- Ni(CO)$_4$ adsorbed on Si-terminated NiSi$_2$(111) precovered with 15.6 Ni per nm², supercell area of 1.15 nm²: rev-vdW-DF2 (remark: an adsorbed state may be short-lived; it may split as it lands) minimum Ni-Ni bond length between adsorbate and surface 2.58 Å, closest C(ads)–Ni(surf) contact 1.84 Å, closest O(ads)–Ni(surf) contact 2.08 Å, longest Ni-C bond length in the adsorbate 1.94 Å, longest C-O bond length in the adsorbate 1.21 Å